Pd5As (palladium arsenide) in No. 12 | r2SCAN | elastic stiffness constant C44: 63.4 GPa | elastic stiffness constant C55: 34.2 GPa | elastic stiffness constant C66: 50.1 GPa | elastic stiffness constant C15: 2.0 GPa | elastic stiffness constant C25: 16.2 GPa | elastic stiffness constant C35: -2.2 GPa
Tl2HgSnTe4 in I-42m | r2SCAN+rVV10 | elastic stiffness constant C11: 39.4 GPa | elastic stiffness constant C12: 19.5 GPa | elastic stiffness constant C13: 17.4 GPa | elastic stiffness constant C33: 56.8 GPa | elastic stiffness constant C44: 15.9 GPa | elastic stiffness constant C66: 15.8 GPa
Mn3Cr3V2O16 (manganese chromium vanadium oxide) in No. 1 | r2SCAN+U | elastic stiffness constant C11: 257 GPa | elastic stiffness constant C12: 73.5 GPa | elastic stiffness constant C13: 70.5 GPa | elastic stiffness constant C22: 266 GPa | elastic stiffness constant C23: 73.4 GPa | elastic stiffness constant C33: 193 GPa
C4H12CoO9 in No. 9 | r2SCAN+U+rVV10 | elastic stiffness constant C46: 5.1 GPa
PtSi3P2 in No. 1 | r2SCAN | elastic stiffness constant C44: 92.3 GPa | elastic stiffness constant C55: 124 GPa | elastic stiffness constant C66: 112 GPa | elastic stiffness constant C14: 11.8 GPa | elastic stiffness constant C15: 2.4 GPa | elastic stiffness constant C16: -12.0 GPa
johannsenite (MnCaSi2O6) | r2SCAN+U | elastic stiffness constant C11: 197 GPa | elastic stiffness constant C12: 81.7 GPa | elastic stiffness constant C13: 61.0 GPa | elastic stiffness constant C22: 154 GPa | elastic stiffness constant C23: 65.9 GPa | elastic stiffness constant C33: 257 GPa
Mg5FeRh6 in Immm | r2SCAN | elastic stiffness constant C11: 244 GPa | elastic stiffness constant C12: 102 GPa | elastic stiffness constant C13: 73.3 GPa | elastic stiffness constant C22: 208 GPa | elastic stiffness constant C23: 99.7 GPa | elastic stiffness constant C33: 242 GPa
Dy2Tc2O7 (dysprosium technetium oxide) in No. 227 | r2SCAN | elastic stiffness constant C11: 338 GPa | elastic stiffness constant C12: 142 GPa | elastic stiffness constant C44: 107 GPa
RbHg2 intermetallic in No. 74 | r2SCAN | elastic stiffness constant C11: 23.5 GPa | elastic stiffness constant C12: 9.2 GPa | elastic stiffness constant C13: 14.7 GPa | elastic stiffness constant C22: 20.9 GPa | elastic stiffness constant C23: 10.5 GPa | elastic stiffness constant C33: 17.4 GPa
Pb2RhF7 (lead rhodium fluoride) in No. 14 | r2SCAN | elastic stiffness constant C44: 25.1 GPa | elastic stiffness constant C55: 32.6 GPa | elastic stiffness constant C66: 19.3 GPa | elastic stiffness constant C15: 4.1 GPa | elastic stiffness constant C25: -0.8 GPa | elastic stiffness constant C35: -3.5 GPa
Zr2Rh5Ge in Pbam | r2SCAN | elastic stiffness constant C44: 114 GPa | elastic stiffness constant C55: 118 GPa | elastic stiffness constant C66: 75.0 GPa
ScCoGa4 intermetallic in No. 63 | r2SCAN | elastic stiffness constant C44: 42.6 GPa | elastic stiffness constant C55: 66.9 GPa | elastic stiffness constant C66: 44.8 GPa
NbS3-I in P-1 | r2SCAN+rVV10 | elastic stiffness constant C44: 23.2 GPa | elastic stiffness constant C55: 8.9 GPa | elastic stiffness constant C66: 34.7 GPa | elastic stiffness constant C14: 0.5 GPa | elastic stiffness constant C15: -0.1 GPa | elastic stiffness constant C16: -0.2 GPa
Ag2Sn3Se8 (silver tin selenide) in No. 12 | r2SCAN+rVV10 | elastic stiffness constant C46: 3.5 GPa
Sr2NiPdGa4 intermetallic in No. 38 | r2SCAN | elastic stiffness constant C11: 102 GPa | elastic stiffness constant C12: 59.6 GPa | elastic stiffness constant C13: 35.0 GPa | elastic stiffness constant C22: 128 GPa | elastic stiffness constant C23: 33.0 GPa | elastic stiffness constant C33: 81.0 GPa
cobalt digermanide (CoGe2) in No. 12 | r2SCAN | elastic stiffness constant C11: 260 GPa | elastic stiffness constant C12: 122 GPa | elastic stiffness constant C13: 78.9 GPa | elastic stiffness constant C22: 159 GPa | elastic stiffness constant C23: 112 GPa | elastic stiffness constant C33: 206 GPa
V3O5F3 in Cc | r2SCAN+U | elastic stiffness constant C46: -14.9 GPa
Ca3Pd2Au intermetallic in No. 65 | r2SCAN | elastic stiffness constant C44: 27.4 GPa | elastic stiffness constant C55: 27.4 GPa | elastic stiffness constant C66: 25.4 GPa
C14H12ClN5 in No. 2 | r2SCAN+rVV10 | elastic stiffness constant C44: 7.4 GPa | elastic stiffness constant C55: 7.2 GPa | elastic stiffness constant C66: 9.4 GPa | elastic stiffness constant C14: 0.6 GPa | elastic stiffness constant C15: 0.9 GPa | elastic stiffness constant C16: -1.5 GPa
MgRhPtAl intermetallic in No. 216 | r2SCAN | elastic stiffness constant C11: 183 GPa | elastic stiffness constant C12: 171 GPa | elastic stiffness constant C44: 101 GPa
ZnPd3O6 (zinc palladium oxide) in No. 65 | r2SCAN | elastic stiffness constant C44: 9.9 GPa | elastic stiffness constant C55: 65.5 GPa | elastic stiffness constant C66: 105 GPa
K2LiCoF6 (potassium lithium cobalt fluoride) in No. 71 | r2SCAN+U | elastic stiffness constant C44: 40.3 GPa | elastic stiffness constant C55: 37.8 GPa | elastic stiffness constant C66: 7.7 GPa
MgCa2SbO6 in No. 14 | r2SCAN | elastic stiffness constant C11: 219 GPa | elastic stiffness constant C12: 88.3 GPa | elastic stiffness constant C13: 94.6 GPa | elastic stiffness constant C22: 213 GPa | elastic stiffness constant C23: 101 GPa | elastic stiffness constant C33: 201 GPa
ZrPtGe (zirconium platinum germanide) in No. 62 | r2SCAN | elastic stiffness constant C44: 90.3 GPa | elastic stiffness constant C55: 92.8 GPa | elastic stiffness constant C66: 99.2 GPa